DFT results

r2SCAN+rVV10 predicts that C₁₀H₈Cl₂MnN₂ in Pban, no. 50 has a largest magnetic moment from the spin density integrated over an atomic sphere of 4.24 μB.

r²SCAN gives LaYCo₂Ga₂ in P3̄m1, no. 164 a largest magnetic moment from the spin density integrated over an atomic sphere of 1.52 μB.

r²SCAN predicts that Co₂PdGe₂ in P4/mbm, no. 127 has a largest magnetic moment from the spin density integrated over an atomic sphere of 0.63 μB, a splitting between spin-up and spin-down bands averaged over the top 1 eV of filled states of 0.052 eV and an avg. spin splitting (CBM to CBM + 1 eV) of 0.069 eV.

r2SCAN+U gives Fe2P2O7 in C2/m a largest magnetic moment from the spin density integrated over an atomic sphere of 3.32 μB.

r²SCAN gives NaLi₂NpS₄ in I4̄m2, no. 119 a largest magnetic moment from the spin density integrated over an atomic sphere of 2.30 μB.

r²SCAN gives LiCu₂F₆ in P4₂/mnm, no. 136 a largest magnetic moment from the spin density integrated over an atomic sphere of 1.07 μB and a total energy of the lowest non-AM ordering minus that of the lowest AM ordering of -68 meV per magnetic atom.

r²SCAN predicts that Ni₃ZrS₃ in R3̄, no. 148 has a largest magnetic moment from the spin density integrated over an atomic sphere of 0.52 μB.

r²SCAN predicts that Sr₅MnN₅ in C2/m, no. 12 has a largest magnetic moment from the spin density integrated over an atomic sphere of 0.80 μB.

r²SCAN gives Na₃CuF₇ in Cm, no. 8 a largest magnetic moment from the spin density integrated over an atomic sphere of 1.23 μB.

r2SCAN+U predicts that NiGaBO4 in Cmcm has a largest magnetic moment from the spin density integrated over an atomic sphere of 1.71 μB and a total energy of the lowest non-AM ordering minus that of the lowest AM ordering of -5.3 meV per magnetic atom.

r2SCAN+U gives Zn₂V₃O₈ in R3̄m, no. 166 a largest magnetic moment from the spin density integrated over an atomic sphere of 0.83 μB.

r²SCAN gives La₃Mn₂Si₂N₃ in I4/mmm, no. 139 a largest magnetic moment from the spin density integrated over an atomic sphere of 2.76 μB.